unsupported 8-cation-layer HfO2 (111) slab cleaved from the centrosymmetric orthorhombic Pbcn phase, indices defined for lattice constants 4.9, 5.7, 5.2 Å, nothing adsorbed | r2SCAN+rVV10 (remark: not checked against measurements) | surface stress along the cell's 7.15 Å edge (positive if tensile) 1.80 N/m | surface stress perpendicular to the cell's 7.15 Å edge (positive if tensile) 1.75 N/m | magnitude of the shear surface stress along the cell's 7.15 Å edge 0.55 N/m